First-principles data

Crystal; Method; Result
t-ZrO₂ (001)/orthorhombic perovskite BaTiO₃ (100) stack; r2SCAN+rVV10 with HSE06 band edges; "valence band offset (ZrO₂ relative to BaTiO₃) -0.896 eV; conduction band offset (ZrO₂ relative to BaTiO₃) 1.28 eV"
Ge0.875Sn0.125/Si on Si0.375Ge0.625(110); HSE06 + SOC; "valence band offset (Ge₀.₈₇₅Sn₀.₁₂₅ relative to Si) 1.01 eV; computed Eg(Si) 0.937 eV"